DFT (PBE) gives vacancy-ordered double perovskite rubidium hexachlorohafnate a heat of formation of -2.05 eV atom⁻¹.

PET-OMAD-S+D3(BJ) (machine-learned potential) gives Cu3TaSeS3 (R3m, #160) a heat of formation of -0.56 eV atom⁻¹.

vdW-DF-cx gives Hf4S5Se3 (Cm) (remark: doubtful: it includes the strain energy of another functional's geometry) a heat of formation of -1.64 eV atom⁻¹.

r2SCAN+D3(BJ) gives ScAlO3 (scandium orthoaluminate) (R3c, #161) a heat of formation of -3.59 eV atom⁻¹.